1. In-O bond breaking by H3PO4(aq) in In2O3 modeled as an InCl2(H2O)-OIn(OH)2(H2O) cluster, 3 further explicit waters, etchant at 1 mol/L, a path on which the metal first binds the new group: ωB97M-V/C-PCM//B3LYP-D4 (remark: this method missed its lab check; the metal has fewer neighbors than in many solids, so may react far more easily than its film; the metal may hold too few waters; ωB97M-V's barriers on metals are below measured ones; forms with a further bridge, which can be much lower, were left out) Gibbs free energy of activation ΔG‡ at 25 °C for the greatest climb from the reactants or any previously reached minimum 42.2 kJ/mol, log10 k (Eyring, per bond, k in s⁻¹, 25 °C, 1 M etchant) 5.4
2. Al vacancy near the interface of SiO2 on polar Al0.25Ga0.75N surfaces, 0.6 Å into the Al0.25Ga0.75N from interface 1, the metal face, (0001), of Al0.25Ga0.75N against SiO2, at a site bonded to 3 N + 1 O: HSE06 (remark: one site in one model; this method missed its lab check) thermodynamic charge-state transition energy (-2/-3) measured from the valence band top of amorphous SiO2 3.79 eV, CTL (-2/-3) depth below the a-SiO2 CBM 3.68 eV
3. a-ZrO2 on a-Al2O3, Zr atom (bonded to 6 O at 2.00 to 2.40 Å and 1 Al at 3.20 Å; 2.0 Å from the defect's centre; 0.4 Å into the amorphous ZrO2 from the interface) at an O vacancy (charge +1; spin moment 1 μB; 0.5 Å into the amorphous Al2O3 from the interface) in a stack: r²SCAN ΔSCF on HSE06 geometries (remark: atoms' shifts narrowly missed their lab check; one small model of the interface; the mean of any spin-split line) Zr 3d CLS vs. mean BE inside defect-free a-ZrO2 0.12 eV
4. BAs (F-43m) with a substitutional sulfur concentration of 2.3×10²¹ cm⁻³ (6.25% of the arsenic sublattice), periodic array of neutral dopants, at the undoped r2SCAN lattice, no spin-orbit coupling: TASK on r²SCAN geometries (remark: not checked against measurements) calculated band gap E_g of the undoped host 1.574 eV
5. fluorine-terminated (101) surface of α-cristobalite SiO2 with 4.9 F atoms/nm², surface F atom (bonded to Zr of the adsorbate; 0.4 Å above the adsorbate-free surface's top heavy atom) beside reacted Zr(NMe2)4 (split into C6H18FN3Zr (with F from the slab, on O and Si) and C2H6N (on Si)), coverage 0.61 per nm²: r²SCAN+rVV10 (remark: other products may be lower) distance from surface F to the bonded Zr atom of the adsorbate 1.94 Å
6. HfSiO4 in I4_1/amd, vacancy–phosphorus defect pair (V_O–P_Si), charge 0, spin 1/2, about Cs symmetry, nucleus: P with 3 O at 1.61 to 1.64 Å, part of the defect, 3.06 Å from the atom with the most spin: PBEsol on HSE06 geometries (remark: this charge is never the stable one; the isotropic part lacks core polarization; in a test radical the isotropic part was over 25% off the all-electron value) ³¹P Fermi contact hyperfine constant 1108 MHz, ³¹P anisotropic hyperfine coupling constant b (A∥ = a + 2b) 27.4 MHz
7. gaseous Si(NMe2)3(OiPr), name: tris(dimethylamino)(isopropoxy)silane: G0W0@ωB97X-D3(BJ)//ωB97X-D3(BJ) (remark: not checked against measurements) electron binding energy of occupied level 18, numbered downward from the highest with degenerate levels taken together 20.1 eV, electron binding energy of occupied level 19, numbered downward from the highest with degenerate levels taken together 21.0 eV, electron binding energy of occupied level 20, numbered downward from the highest with degenerate levels taken together 22.6 eV, electron binding energy of occupied level 21, numbered downward from the highest with degenerate levels taken together 22.8 eV, electron binding energy of occupied level 22, numbered downward from the highest with degenerate levels taken together 24.5 eV, electron binding energy of occupied level 23, numbered downward from the highest with degenerate levels taken together 27.4 eV
8. H_i defect in amorphous In-W-Zn oxide, cation ratio In:W:Zn = 3:1:2, mean over O sites bonded to 2 In + 2 Zn: r²SCAN (remark: a learned potential made the glass; not checked against measurements) ΔE vs the average O site for the +1 charge state -0.11 eV
9. Rh at the bcc Mo Σ19 (116)[1-10] symmetric tilt boundary, one solute atom per 0.61 nm²: r²SCAN (remark: only its sign was checked against measurements) Rice-Wang change in work of separation per solute atom, solute at its most stable site on either fracture surface (negative if embrittling) -0.16 eV, ΔW_sep per unit area with the solute on its preferred fracture surface, at the most stable site -0.04 J/m²
10. Bi in R-3m, mode I cleavage on (11-20), A7 structure, cut between atomic planes 2.27 Å apart: r²SCAN tensile stress across the cleavage plane when rigidly opened by 1.05 Å 7.18 GPa, tensile stress across the cleavage plane when rigidly opened by 1.4 Å 5.55 GPa, tensile stress across the cleavage plane when rigidly opened by 1.9 Å 3.15 GPa, tensile stress across the cleavage plane when rigidly opened by 2.6 Å 1.17 GPa, tensile stress across the cleavage plane when rigidly opened by 3.6 Å 0.29 GPa
11. substitutional P on the Si site with added H near the Al2O3/Si(001) interface, 3.2 Å into the Si from interface 1, the upper (001) face of Si against Al2O3: r²SCAN (remark: one site in one model; the passivant doesn't stay bonded at the defect; this method missed its lab check) Si–H bond length in charge state 0 1.496 Å, harmonic Si–H stretching wavenumber in charge state 0 1994 cm-1, anharmonic Si–H stretch-mode frequency at charge state 0 1838 cm-1, harmonic ω(Si-D) at charge state 0 1435 cm-1, anharmonic ν(Si-D), q = 0 1355 cm-1
12. SiH3* on Si-terminated RhSi(011) (MnP prototype, b < a < c) at a preadsorbed Si coverage of 15.2 nm⁻², 1.58 nm² cell: RPBE//rev-vdW-DF2 (remark: the same calculation in rev-vdW-DF2 missed its lab check on clean surfaces; an adsorbed state may be short-lived) adsorption energy difference from the bare surface (positive if weaker) 0.11 eV
13. reaction of the H2PO4⁻ anion with TaO(OH)2–OTaO(OH)2 (model compound for Ta2O5) that cleaves the Ta–O linkage in water, 3 further explicit waters, etchant at 1 mol/L, a path on which the metal first binds the new group: LC-ωPBE-D3(BJ)/SMD//B3LYP-D4 (remark: this method missed its lab check; includes the metal's uptake of water; the metal may hold too few waters; forms with a further bridge, which can be much lower, were left out) reactant-complex free energy at 25 °C, referenced to the free reactants -88.1 kJ/mol, free energy of the Ta–O bond-forming transition state TS1 relative to the isolated reactants at 25 °C -70.6 kJ/mol, Gibbs energy change at 25 °C from the separated reactants to the first intermediate (bond uncleaved, metal bearing a new group other than water) -124.3 kJ/mol, relative Gibbs energy of TS2 (hydrogen transfer, 25 °C, separated reactants as zero) -102.8 kJ/mol, G(INT2) − G(separated reactants) at 25 °C (bond intact, new non-aqua ligand on the metal) -107.0 kJ/mol, relative Gibbs energy of TS3 (Ta-O scission, 25 °C, separated reactants = 0) -71.7 kJ/mol
14. a free-standing (100) film of 6 cation layers cut from polar orthorhombic (Pca21) Hf0.5Zr0.5O2, polar axis c, Hf and Zr in alternate planes, 1×2 cell, bare, doped with 2 Y for Hf and 1 O vacancy per 51 Å² cell, dopants in the second cation layer at the face with the lower vacuum level before doping: r²SCAN+rVV10 (remark: not checked against measurements; the doped film is only metastable) mean Δ bond vector, doped vs undoped, cation layer 1 from the face with the higher undoped vacuum level 0.01 Å, mean Δ bond vector, doped vs undoped, cation layer 2 from the face with the higher undoped vacuum level 0.01 Å, mean Δ bond vector, doped vs undoped, cation layer 3 from the face with the higher undoped vacuum level 0.03 Å, mean Δ bond vector, doped vs undoped, cation layer 4 from the face with the higher undoped vacuum level 0.11 Å, mean Δ bond vector, doped vs undoped, cation layer 5 from the face with the higher undoped vacuum level 0.34 Å, mean Δ bond vector, doped vs undoped, cation layer 6 from the face with the higher undoped vacuum level 0.43 Å
15. layered hexagonal (held flat) GaN with Be on 12.5% of the cation sites and Ti on 12.5% of the cation sites, stress-free, one quasi-random Ga36Be6Ti6N48 cell: HSE06 on r²SCAN+rVV10 geometries (remark: not checked against measurements) VBO vs. wurtzite phase, anion-site alignment 0.70 eV, CBO with respect to the wurtzite phase (anion-aligned, positive if higher than in wurtzite) 0.41 eV
16. CoSi in P2_13, interstitial nitrogen diffusion: r²SCAN+rVV10 + harmonic transition-state theory on rescaled r²SCAN geometries and vibrations (remark: not checked against measurements) log10 of the diffusion coefficient in m²/s at 100 °C -20.8, log10 of the diffusion coefficient in m²/s at 400 °C -14.6, log10 of the diffusion coefficient in m²/s at 800 °C -11.7, apparent activation energy of the diffusion coefficient at 400 °C 1.04 eV, log10 of the diffusion pre-exponential factor D_0 (m²/s) at 400 °C -6.8